Calculated properties

At the r2SCAN+D3(BJ)-ATM+SOC level, the neutral V_Nb defect in NbSi₇C₈ (P4̄m2, No. 115) (cell size N_atoms = 64) shows an electronic DOS in a window of about ±0.4 eV centered on the Fermi energy of 0.128 states/eV per atom.
At the MS-PBEl level, the (110) facet of Ag₃Cu₂ (P4mm, No. 99) (thickness t = 8.1 Å) (remark: doubtful: it includes the strain energy of another functional's geometry) shows a surface energy γ of 1.07 J m-2.